aqueous [GaCl3(H2O)], tetrahedral, singlet | ωB97M-V/SMD//B3LYP-D4 with 12 explicit outer waters | total IAO charge on the outer water molecules: 0.21 e
[NbOF2(OH)(H2O)2] (solvent: water), S = 0 state in an octahedral environment | ωB97M-V/SMD//B3LYP-D4 with 12 explicit outer waters | total IAO charge on the outer water molecules: 0.24 e
aqueous [MoO3Cl]⁻, tetrahedral, singlet | ωB97M-V/SMD//B3LYP-D4 with 12 explicit outer waters | total IAO charge on the outer water molecules: -0.28 e